MgCrPBr [Pmm2] by DFT-PBEsol => average volume per atom 24.4 Å^3/atom
antiperovskite Sc₃BPb, +3% [110]/[001] shear strain by DFT (LDA) => density of states within about 0.2 eV of the Fermi energy 0.281 states/eV per atom, E_strain 3.507 meV/atom, τ 1.956 GPa
InGa₅Al₂P₈ [Cm] by DFT-PBE => electron effective mass m* 0.15 m_e
Ru₄IrCu₃Al₆ [Amm2], +3% [001]/[010] shear strain by DFT-r2SCAN => mean NN distance 2.522 Å, minimum first-shell distance around Al 2.445 Å, distance from aluminum to the furthest atom in its first coordination sphere 3.258 Å
IrCo3 [P-6m2] by DFT-PBE => magnetic moment per atom 1.35 μB/atom
W2TiS5Se, sheet by DFT (LDA) => calculated lowest direct bandgap 0.320 eV
ZrSi₂N₄ [P2₁/m] by DFT-r2SCAN => average distance from the Zr site to its 4 nearest neighbors 2.057 Å
ScAlN2 [C2/m] by DFT-PBE => unit-cell parameter a 15.85 Å, lattice constant b 3.051 Å, length of lattice vector c 5.322 Å, density ρ 4.093 g/cm³, mean NN distance 2.119 Å, angle β between the conventional lattice vectors a and c 109.1 degrees